First-principles data

DFT-LDA predicts that CoAuNi<sub>2</sub>Si<sub>4</sub> [Pm, no. 6] has a density of states N(E) averaged over approximately E<sub>F</sub> ± 0.2 eV of 0.295 states/eV per atom.